Calculated properties

| Formula | Case | Method | Remark | Result |
|---|---|---|---|---|
| reaction of [Y(C2HO4)(H2O)6]²⁺ with H2O in water to give [Y(C2O4)(H2O)7]⁺ and H⁺ | ligand, in any protonation state: oxalate | ωB97M-V/SMD//B3LYP-D4 with no outer waters and a literature proton hydration energy | this method missed its lab check; the method's mean absolute error on like measurements is 4.1 log units | pKa (25 °C) -0.1; ΔG°_rxn(25 °C) -0.6 kJ/mol |
| gaseous SiEt2Cl | name: chlorodiethylsilicon | G0W0@ωB97X-D3(BJ)//ωB97X-D3(BJ) | not checked against measurements | binding energy of occupied level 13 counted down from the HOMO, degenerate levels counted once 16.5 eV; binding energy of occupied level 14 counted down from the HOMO, degenerate levels counted once 20.5 eV; binding energy of occupied level 15 counted down from the HOMO, degenerate levels counted once 20.8 eV; binding energy of occupied level 16 counted down from the HOMO, degenerate levels counted once 24.2 eV; binding energy of occupied level 17 counted down from the HOMO, degenerate levels counted once 25.0 eV |